Compound, Case, Theory, Remark, 0 K thermochemical limit for the reaction [eV]
the gas-phase dissociative electron attachment e⁻ + InEtCl → InCl + C2H5⁻, -, ωB97M-V//ωB97X-D3(BJ), not checked against measurements, 0.69
the gas-phase dissociative ionization e⁻ + MgH(tBu) → Mg(tBu)⁺ + H + 2 e⁻, -, r2SCAN-D4//ωB97X-D3(BJ), not checked against measurements, 9.00
the gas-phase dissociative electron attachment e⁻ + ReO2Br → ReOBr⁻ + O, -, ωB97M-V//ωB97X-D3(BJ), not checked against measurements, 4.45
gas-phase ion-pair formation e⁻ + nHexNH2 → CH3CH2CH2CH2CH2CHNH2⁺ + H⁻ + e⁻, parent molecule: hexylamine, r2SCAN-D4//ωB97X-D3(BJ), not checked against measurements, 8.57
electron-impact ion-pair formation from gas-phase Sb(CF₃)Cl₂ giving Sb(CF₃)Cl⁺ and Cl⁻, -, PBE0-D3(BJ)//ωB97X-D3(BJ), not checked against measurements, 8.54
the gas-phase dissociative ionization e⁻ + InH2Br → InHBr + H⁺ + 2 e⁻, -, ωB97M-V//ωB97X-D3(BJ), not checked against measurements, 16.39
gas-phase dissociative electron attachment e⁻ + SiBr(NMe2)3 → SiBr(NMe2)2 + NMe2⁻, -, PBE0-D3(BJ)//ωB97X-D3(BJ), not checked against measurements, 3.54
gas-phase ion-pair formation e⁻ + BBr3(OMe2) → BBr3⁻ + Me2O⁺ + e⁻, -, B2GP-PLYP-D3(BJ)//ωB97X-D3(BJ), not checked against measurements, 9.55
gas-phase dissociative ionization e⁻ + HfCl2(OiPr) → HfCl(OiPr)⁺ + Cl + 2 e⁻, -, r2SCAN-D4//ωB97X-D3(BJ), not checked against measurements, 11.88
electron-impact ion-pair formation from gas-phase SiCl₂I₂ giving SiCl₂I⁺ and I⁻, -, r2SCAN-D4//ωB97X-D3(BJ), not checked against measurements, 7.56
gas-phase ion-pair formation e⁻ + Zr(NEt2)2 → Zr(NEt2)⁻ + NEt2⁺ (rearranged) + e⁻, -, B2GP-PLYP-D3(BJ)//ωB97X-D3(BJ), not checked against measurements; a ground state's spin is unsure; spin-contaminated; an electronic state is unsure, 8.65
the gas-phase dissociative ionization e⁻ + In(NHMe)3 → In(NHMe)2⁺ + NHMe + 2 e⁻, -, B2GP-PLYP-D3(BJ)//ωB97X-D3(BJ), not checked against measurements, 9.06